Computed values

HSE12s run on Ta7Pd6 (R-3m) finished: V/N = 16.4 Å³ per atom
PET-OMat-S (machine-learned potential) run on hexagonal Ga6In2Y (No. 191) finished: lowest optical-branch frequency at the BZ center (negative for an imaginary mode) = 14.36 cm^-1